According to HSE06 with spin-orbit coupling where it matters, at 300 K, YInO3 (P63cm) has an electron density-of-states effective mass (HSE06) of 0.40 m₀.